- Cd1 Li2 Sn1 Te4 (space group Pmn2_1), interstitial silver: r2SCAN+rVV10 Ag-induced change in net cell magnetic moment (one atom added) 0.00 μ_B